DFT results

O2* → 2 O* on Cl-precovered Ru(0001) (5.9 Cl/nm²), surface cell area 1.02 nm² by rev-vdW-DF2 (remark: this method missed its lab check on clean surfaces' barriers) -> reaction barrier measured from the adsorbed reactant 0.03 eV, transition-state energy relative to the separately adsorbed products 3.36 eV
Mo(C6H6)(CO)3* dissociation into Mo(CO)3* and C6H6* on Mo(110) with 9.1 preadsorbed CO per nm², surface cell area 1.75 nm² by r2SCAN+rVV10//rev-vdW-DF2 (remark: the same calculation in rev-vdW-DF2 missed its lab check on clean surfaces' barriers; only an estimate, as no saddle converged) -> reaction barrier measured from the adsorbed reactant 5.57 eV, apparent activation barrier, referenced to the gas-phase reactant 0.23 eV
elementary step CH2CO* + * → CH2* + CO* on Ir(100) by r2SCAN+rVV10//rev-vdW-DF2 (remark: the same calculation in rev-vdW-DF2 missed its lab check) -> reaction barrier measured from the adsorbed reactant 0.62 eV, apparent activation barrier, referenced to the gas-phase reactant -2.13 eV
RhCl(CO)2* dissociation into RhCl(CO)* and CO* on Rh(111) with 5.0 preadsorbed C2H5 per nm², surface cell area 1.01 nm² by RPBE//rev-vdW-DF2 (remark: the layer rearranges into a higher form than its reference, and a lower one may exist; the saddle has no imaginary mode on a rigid slab) -> reaction barrier measured from the adsorbed reactant 0.10 eV